Simulation summary

Task: estimate the PET-OMAD-S (machine-learned potential) result for PdCu5 (C2/m) (+1.6% biaxial strain in the (010) plane).
Answer: volume per atom 12.2 A^3/atom

Task: estimate the PET-MAD-S 1.6 (machine-learned potential) result for HfZrN2 (P4mm, #99) (biaxially strained by -2% in the (001) plane).
Answer: volume per atom 11.5 A^3/atom

Task: estimate the MACE-MPA-0 (machine-learned potential) result for KRbGe2O3 (R-3m, #166).
Answer: volume per atom 20.8 A^3/atom

Task: estimate the optB88-vdW result for Zr2NSe (P4/mmm, #123).
Answer: volume per atom 16.9 A^3/atom